Task: estimate the RPBE result for a Σ99(771) symmetric tilt grain boundary with rotation axis [1-10] in fcc rhodium (remark: not checked against measurements; a lower structure may exist; may depend on the cell's size).
Answer: work of separation per unit area 3.30 J/m2

Task: estimate the RPBE + a Boltzmann size-effect model result for δ-Ni2Al3 (averaged over orientations, single crystal with fully diffuse surfaces) (remark: not checked against measurements; its bulk resistivity comes from a calculation that missed its lab check).
Answer: film resistivity ρ at t = 5 nm, T = 295 K 19.0 micro-ohm cm, film resistivity ρ at t = 10 nm, T = 295 K 13.0 micro-ohm cm, film resistivity ρ at t = 20 nm, T = 295 K 9.55 micro-ohm cm and film resistivity ρ at t = 50 nm, T = 295 K 7.31 micro-ohm cm

Task: estimate the HISS result for N on O's site in amorphous In2O3 (mean over sites, Fermi level at the conduction band minimum, against ½N2 and ½O2) (remark: a learned potential made the glass; not checked against measurements, and a related check on crystals missed; a single hole may be bound too weakly).
Answer: formation energy in charge state 0 4.81 eV

Task: estimate the r2SCAN+rVV10 result for a free-standing (100) film of 3 cation layers cut from brookite (Pbca) TiO2 (indexed on a 9.2 × 5.4 × 5.1 Å cell, bare) (remark: not checked against measurements).
Answer: surface stress along the 5.12 Å cell edge (tensile positive) -3.79 N/m, surface stress τ transverse to the 5.12 Å unit-cell edge (τ > 0 tensile) -1.29 N/m and absolute shear surface stress along the 5.12 Å lattice vector 0.00 N/m

Task: estimate the r2SCAN+rVV10 result for zinc blende AlN doped with 16.7% Gd on the cation sites (stress-free, one quasi-random Al40Gd8N48 cell) (remark: not checked against measurements).
Answer: relative energy (wurtzite phase = 0) 73.8 meV per formula unit

Q: What does r2SCAN give for Si vacancy in ZrSi (Cmcm)?
A: The relaxation volume in a 192-site supercell is -2.6 Å³ and the shortest vacancy–Si distance is 2.31 angstrom.

Task: estimate the r2SCAN result for Mg diffusion via vacancies in tungsten carbide (P-6m2) (on W's site, paired with a vacancy of W) (remark: not checked against measurements; may not be converged with the cell's size).
Answer: vacancy–solute binding energy, positive for attraction 0.71 eV

Task: estimate the DD-r2SCAN result for an O dopant on an As site in aluminum arsenide (in its lowest form at each charge) (remark: not checked against measurements).
Answer: (-1/0) thermodynamic transition level above the valence band edge 1.59 eV, d(ET − EV)/dp, 0/-1 level -18 meV/GPa and pressure coefficient of the (0/-1) transition level relative to the conduction band, as depth below the CBM -1 meV/GPa

Q: What does LAK on r2SCAN geometries give for an O atom (bonded to 1 In, 2 Ga and 1 Zn; 3.92 Å from the defect) at interstitial H (charge -1; as a hydroxyl; nearest metals Ga at 2.4 Å, In at 2.6 Å, In at 2.6 Å, Zn at 3.0 Å and Ga at 3.2 Å) in amorphous InGaZnO4 quenched at 270 K/ps (remark: such values missed their lab check; a learned potential made the glass; it may ionize in a larger cell; metals trap two of the electrons, and in HSE06 such forms are almost never as stable as charge +1; includes a lasting rearrangement of the glass)?
A: The ¹⁷O C_Q is -2.50 MHz.

Task: estimate the optB88-vdW//rev-vdW-DF2 result for the loss of one Br atom from adsorbed Ti(NH)Br4 to the N/Ti-terminated TiN(100) surface, leaving Ti(NH)Br3* and Br* (remark: the same calculation in rev-vdW-DF2 missed its lab check).
Answer: activation energy (Ea) relative to the adsorbed reactant state 0.35 eV

Q: What does r2SCAN+SOC give for A15 Mo3Ga (r2SCAN structure)?
A: The mean Fermi velocity vF is 5.07 ×10⁵ m/s.

Q: What does LAK on r2SCAN geometries give for an O atom (neighbours Ga at 1.89 Å (which has 4 O), Zn at 2.12 Å (4 O), In at 2.12 Å (5 O), In at 2.20 Å (5 O); 2.66 Å from the defect) at interstitial H (charge 0; as H on metal; nearest metals Zn at 1.7 Å, Ga at 2.5 Å, In at 2.8 Å, Ga at 2.9 Å and In at 2.9 Å) in In-Ga-Zn oxide (amorphous, 3:2:1 metal atomic ratio) (remark: a learned potential made the glass; this form is never the stable one in HSE06)?
A: The site-projected s spin magnetisation (PAW sphere) is 0.002 electrons and the p-electron spin moment of the atom within its PAW sphere is 0.042 electrons.